MoO3 (100)/Zn3Mo2O9 (001) heterojunction | r2SCAN+rVV10 with HSE06 band edges | valence band offset ΔEv (positive if lower in the substrate) -2.01 eV | conduction band offset ΔEc (positive if lower in the substrate) -3.21 eV
GaP (110)/ZnAs (010) interface | r2SCAN+rVV10 | ideal work of separation 1.18 J/m² | minimum atom–atom distance between film and substrate 2.30 Å | interface dipole potential 0.382 eV
YOF (01-12)/Bi2O2Se (101) heterojunction, coincidence cell 3 | r2SCAN+rVV10 with HSE06 band edges | valence band offset ΔEv (positive if lower in the substrate) -2.83 eV | conduction band offset ΔEc (positive if lower in the substrate) 2.88 eV
RbCl (100)/BaS (100) interface, coincidence cell 2 | r2SCAN+rVV10 | ideal work of separation 0.232 J/m² | minimum atom–atom distance between film and substrate 3.60 Å | interface dipole potential 0.0607 eV
Ti (10-10)/SnO2 (101) interface | r2SCAN+rVV10 | minimum atom–atom distance between film and substrate 1.93 Å | interface dipole potential -1.56 eV
bilayer with WSSe on top of WS2 | HSE06 with r2SCAN's spin-orbit shift | calculated bandgap of the bottom layer 2.04 eV | calculated bandgap of the top layer 1.90 eV
Ta (110) on a polar orthorhombic hafnia-structured ZrO2 (210) substrate | r2SCAN+rVV10 with HSE06 band edges | φBn 1.25 eV
HfB2 deposited on GaP (110) | r2SCAN | interfacial energy 1.67 J/m²
I4/mmm Ba2SnO4(001) on F-43m CdTe(100) | r2SCAN+rVV10 with HSE06 band edges | valence band offset ΔEv (positive if lower in the substrate) -1.70 eV | conduction band offset ΔEc (positive if lower in the substrate) 1.43 eV
F-43m CdTe(110) on Fm-3m BaS(100), fit 2 | r2SCAN+rVV10 with HSE06 band edges | valence band offset ΔEv (positive if lower in the substrate) 0.858 eV | conduction band offset ΔEc (positive if lower in the substrate) -0.916 eV
Li4Re2O9 in P-3c1, trigonal | G0W0 with spin-orbit coupling | calculated electronic band gap 4.59 eV
Pm-3m LaSn3(110) on P63/mmc BN(0001), fit 2 | r2SCAN+rVV10 | minimum atom–atom distance between film and substrate 3.51 Å | interface dipole potential 0.745 eV
TaC deposited on BeTe (001) | r2SCAN with HSE06 band edges (remark: this method failed a lab check: a barrier's change between two contacts on one III–V crystal; this method failed a lab check: a barrier's change between two nitrides or other such compounds on Si or Ge) | φBn 1.61 eV | φBp 0.801 eV
NaBr (110)/RbGeI3 (110) heterojunction, coincidence cell 2 | r2SCAN+rVV10 with HSE06 band edges | valence band offset ΔEv (positive if lower in the substrate) -2.15 eV | conduction band offset ΔEc (positive if lower in the substrate) 2.83 eV
BaMg2As2 (0001)/La2Zr2O7 (110) heterojunction | r2SCAN+rVV10 with HSE06 band edges | valence band offset ΔEv (positive if lower in the substrate) 3.44 eV | conduction band offset ΔEc (positive if lower in the substrate) -0.532 eV
Nb5N6 (10-10)/SrSe (100) interface, coincidence cell 2 | r2SCAN+rVV10 (remark: this method failed a lab check: work of separation) | ideal work of separation 1.55 J/m²
Pm-3m SrTiO3(110) on C2/m Al2O3(100) | r2SCAN+rVV10 | ideal work of separation 0.922 J/m² | minimum atom–atom distance between film and substrate 1.88 Å | interface dipole potential -1.19 eV
AlP (110)/GdTaO4 (001) heterojunction | r2SCAN+rVV10 with HSE06 band edges (remark: 4f levels left out) | valence band offset ΔEv (positive if lower in the substrate) 3.23 eV | conduction band offset ΔEc (positive if lower in the substrate) -0.103 eV
Pt(001) on KBr(110) (rock salt structure) | r2SCAN+rVV10 with HSE06 band edges | φBn 2.65 eV
LiF (100)/MgBe2N2 (10-11) interface | r2SCAN+rVV10 | ideal work of separation 0.995 J/m² | minimum atom–atom distance between film and substrate 1.76 Å | interface dipole potential -1.22 eV
bilayer with PtTeSe on top of PdS2 | r2SCAN+rVV10 with HSE06 band edges (remark: this method failed a lab check: barrier for holes) | valence band offset ΔEv (positive if lower in the top layer) -0.637 eV
Fm-3m Co2MnSi(110) on P4/nmm NdOCl(001) | r2SCAN+rVV10 with HSE06 band edges (remark: this method failed a lab check: a barrier's change between two metals on one substrate; 4f levels left out) | φBn 2.14 eV | φBp 3.80 eV
KCl (100)/Bi12GeO20 (100) heterojunction | r2SCAN+rVV10 with HSE06 band edges | valence band offset ΔEv (positive if lower in the substrate) -1.07 eV | conduction band offset ΔEc (positive if lower in the substrate) 2.16 eV
Ge/Si0.71875Ge0.28125 interface, pseudomorphic on Si0.75Ge0.25(001) | HSE06 + SOC | conduction band offset ΔEc (positive if lower in the first layer) -0.322 eV | valence band offset ΔEv (positive if lower in the second layer) 0.755 eV | calculated bandgap of the first layer 0.583 eV | calculated bandgap of the second layer 1.02 eV